DFT results

When Nb4Mo2Ga3C3 (C2/c) is calculated with DFT (r2SCAN), the 4p orbital population per Ga atom (occupied states) is 2.1, the gallium 4p band centre (filled states only, Fermi level at zero) is -3.25 eV, the 2p orbital population per C atom (occupied states) is 3.1 and the carbon 2p band centre (filled states only, Fermi level at zero) is -5.13 eV.
We ran DFT (r2SCAN) on ScSnNbO6 (P42nm) and found that its Bader volume averaged over Sc sites is 8.4 Å³, its Bader volume averaged over Sn sites is 9.9 Å³, its Bader volume averaged over Nb sites is 8.9 Å³ and its Bader volume averaged over O sites is 13.4 Å³.
When CsBa2VCl8 (P2/m) is calculated with hybrid DFT (HSE06), the theoretical direct band gap is 2.88 eV.
When CsSe5SiTa (#2) is calculated with r2SCAN+rVV10, the average volume per atom is 28.5 Å3/atom.
We ran DFT (r2SCAN) on Mg3Pd2Y3Zn (#189) and found that its principal EFG component Vzz at the Y site is 3.98 ×10²¹ V/m², its yttrium electric field gradient (EFG) asymmetry parameter is 0.67, its principal EFG component Vzz at the Mg site is 0.37 ×10²¹ V/m², its magnesium electric field gradient (EFG) asymmetry parameter is 0.11, its absolute value of eQV_zz/h at the magnesium nucleus is 1.77 MHz and its maximum magnesium nuclear quadrupole resonance (NQR) frequency is 0.530 MHz.
When Al2LaY4 (#166) is calculated with DFT (r2SCAN), the average interband ε₂ between 800 and 2500 nm is 34.
When AlFe2Zr (#51) is calculated with DFT (r2SCAN), the Fe 3d partial density of states at the Fermi level per eV per Fe atom is 0.53, the Zr 4d partial density of states at the Fermi level per eV per Zr atom is 0.73 and the Al 3p partial density of states at the Fermi level per eV per Al atom is 0.29.
When InIr4La2Sn3 (#115) is calculated with DFT (r2SCAN), the ρλ figure of merit along the worst transport axis is 23.7 ×10⁻¹⁶ Ω m².
We ran DFT (r2SCAN) on PRh2Sr3 (#167) and found that its color coordinate L* is 68, its CIELAB a* (+ red, − green) is 3, its colour coordinate b* is -4 and its chroma in the CIE L*a*b* colour space is 5.
We ran DFT (r2SCAN) on Ge5Ir4 (#11) and found that its unscreened plasma frequency is 3.27 eV, its √⟨v_F²⟩ is 6.38 ×10⁵ m/s, its ρ0 × λ is 30.8 ×10⁻¹⁶ Ω m², its lowest plasma frequency ωp is 1.92 eV, its ωp,max is 4.66 eV and its resistivity × MFP along the best axis is 15.6 ×10⁻¹⁶ Ω m².
When At6Cs2Hf (#225) is calculated with r2SCAN with spin–orbit coupling, the magnitude of the valence-band spin splitting is 0.00 meV, the spin-splitting coefficient αVB is 0.00 eV Å, the conduction-band spin splitting is 0.00 meV and the conduction-band spin-splitting coefficient α is 0.00 eV Å.
When CaLa9Y2 (#123) is calculated with DFT (r2SCAN), the nearest-neighbour bond length d(La–Y) is 3.74 Å, the minimum La–La interatomic distance is 3.75 Å and the nearest-neighbour bond length d(Ca–La) is 3.77 Å.